compound; symmetry; system; method; result
Y2Pd2Al; P4/mbm, tetragonal; neutral H interstitial defect, 30-atom host supercell; r²SCAN; density of states within about 0.4 eV of the Fermi level 0.564 states/eV per atom
WAl4; P1, triclinic; Fe at the Al position (site 5 of 7), on 1 of 24 sublattice sites; GGA-PBEsol; "density of states within about 0.4 eV of the Fermi level 0.389 states/eV per atom; spin polarisation near the Fermi level -4.14 %; net spin moment of the cell 2.746 μB; largest spin moment on one atom 2.256 μB"
Hf3TiSe8; P2/m, monoclinic; As at the Se position (site 3 of 4), dopant: As, 12.5%; r2SCAN+D3(BJ); density of states within about 0.4 eV of the Fermi level 0.241 states/eV per atom
MgLa2CBi; P4/mmm, tetragonal; neutral B interstitial defect, 40-atom host supercell; GGA-PBEsol; density of states within about 0.4 eV of the Fermi level 0.466 states/eV per atom